Simulation summary

DFT (PBEsol) predicts that Mn at the Σ19 (116)[1-10] symmetric tilt grain boundary in bcc Mo (1.63 solute atoms per nm²) (remark: the same calculation in r2SCAN missed its lab check) has a segregation energy from its most stable site in bulk Mo (negative if bound) (most stable site) of -1.38 eV.